{"compound": "SiO2 film on the Si(110) substrate in model 2", "system": "Si dangling bond (backed by three O) (charge +1; 3.2 Å into the amorphous SiO2 from the interface; nearest its centre are Si at 0.0 Å, O at 1.6 Å and O at 1.6 Å) in a stack", "method": "PBEsol on HSE06 geometries", "remark": "atoms' shifts narrowly missed their lab check; one small model of the interface", "defect-induced initial-state Si 2p core-level shift for one atom 0.0 Å from the defect center [eV]": 2.29, "initial-state O 1s core-electron binding energy shift (ΔCEBE) induced by the defect on one atom lying 1.6 Å from its centre, the lower in value of 2 classes at that radius [eV]": 1.04, "initial-state ΔBE(O 1s) due to the defect (avg. of 2 atoms, higher ΔBE of 2 site types 1.6 Å from defect center) [eV]": 1.17, "defect-induced initial-state O 1s core-level shift for one atom 1.8 Å from the defect center [eV]": 2.82, "defect-induced initial-state Si 2p core-level shift for one atom 3.0 Å from the defect center [eV]": 1.22, "defect-induced initial-state O 1s core-level shift for one atom 3.0 Å from the defect center [eV]": 0.96}